Pb2 Se1 Te1 (space group Pmm2) / DFT-LDA / lowest optical phonon at the zone centre (negative if imaginary) -34.89 cm⁻¹